Computed values

Within rev-vdW-DF2, an isolated sheet of trigonal ScGe₂SbSe₅ (space group P3m1) (1 ML) is found to have a mean distance to the nearest neighbour of 2.759 Å, a height between the outermost atoms of 13.13 Å and a lattice constant a of 3.965 Å.
orthorhombic CuSn₄(110) surface (space group Ccce) (5.6 Å thick film) was studied in PBEsol, where its mean distance to the nearest neighbour equals 2.661 Å, its distance between the film's outermost nuclei equals 4.484 Å and its shortest distance between two atoms equals 2.640 Å.
Within PBE, FeB-type titanium monosilicide(010) surface (space group Pnma) (7.3 Å thick film) is found to have a mean distance to the nearest neighbour of 2.455 Å, a distance between the film's outermost nuclei of 5.679 Å and a shortest distance between two atoms of 2.367 Å.
Within PBEsol, the (0001) surface of NaMo3Se3 (space group P63/m) (11.2 Å film) is found to have a mean distance to the nearest neighbour of 2.635 Å, a distance between the film's outermost nuclei of 9.017 Å and a shortest distance between two atoms of 2.467 Å.
monoclinic Co₂GeSi(001) surface (space group P2₁) (9.1 Å thick film) was studied in PBE, where its mean distance to the nearest neighbour equals 2.298 Å, its distance between the film's outermost nuclei equals 8.435 Å and its shortest distance between two atoms equals 2.224 Å.
Within PBEsol, a (110) slab of titanium(IV) oxide(B) (7.1 Å thick film) is found to have a mean distance to the nearest neighbour of 1.822 Å, a distance between the film's outermost nuclei of 6.298 Å and a shortest distance between two atoms of 1.756 Å.
zinc-blende ZnS(110) surface (space group F4̄3m) (11.4 Å thick film) was studied in PBEsol, where its mean distance to the nearest neighbour equals 2.281 Å, its distance between the film's outermost nuclei equals 9.773 Å and its shortest distance between two atoms equals 2.247 Å.
Within PBEsol, the (010) surface of Ga3PAsSb (space group Cm) (8.1 Å film) is found to have a mean distance to the nearest neighbour of 2.405 Å, a distance between the film's outermost nuclei of 6.934 Å and a shortest distance between two atoms of 2.320 Å.
Within r²SCAN, KO₃Cl phase II(112̄0) surface (space group R3m) (11.4 Å thick film) is found to have a mean distance to the nearest neighbour of 1.750 Å, a distance between the film's outermost nuclei of 10.48 Å and a shortest distance between two atoms of 1.488 Å.
orthorhombic Al₂Cu(110) surface (space group Immm) (4.5 Å thick film) was studied in PBE, where its mean distance to the nearest neighbour equals 2.694 Å, its distance between the film's outermost nuclei equals 2.430 Å and its shortest distance between two atoms equals 2.694 Å.
Within r²SCAN, triclinic La₃SiI₅(010) surface (space group P1̄) (8.7 Å thick film) is found to have a mean distance to the nearest neighbour of 3.003 Å, a distance between the film's outermost nuclei of 8.516 Å and a shortest distance between two atoms of 2.182 Å.
The (110) surface of LiCrRu2 (space group Fm-3m) (8.2 Å film) was studied in PBE (remark: doubtful), where its mean distance to the nearest neighbour equals 2.483 Å, its distance between the film's outermost nuclei equals 8.471 Å and its shortest distance between two atoms equals 2.364 Å.
An isolated sheet of Zr₈S₈Te₅Se₃ was studied in PBEsol, where its mean distance to the nearest neighbour equals 2.623 Å, its mean distance from Se to its 3 nearest neighbours equals 2.682 Å and its mean distance from Te to its 3 nearest neighbours equals 2.915 Å.
orthorhombic NbVP₂(010) surface (space group Imm2) (8.2 Å thick film) was studied in PBE, where its mean distance to the nearest neighbour equals 2.416 Å, its distance between the film's outermost nuclei equals 6.607 Å and its shortest distance between two atoms equals 2.356 Å.
Within PBE, rutile-type iridium(IV) oxide(100) surface (9.1 Å thick film) is found to have a mean distance to the nearest neighbour of 1.963 Å, a distance between the film's outermost nuclei of 8.772 Å and a shortest distance between two atoms of 1.952 Å.
Within PBEsol, tetragonal CaFe₂PAs(100) surface (space group I4mm) (5.8 Å thick film) (remark: doubtful) is found to have a mean distance to the nearest neighbour of 2.336 Å, a distance between the film's outermost nuclei of 4.098 Å and a shortest distance between two atoms of 2.093 Å.